First-principles data

K₂Sn₂S₅ [No. 15] by r²SCAN+rVV10, corrected for spin-orbit coupling -> calculated smallest direct gap 2.14 eV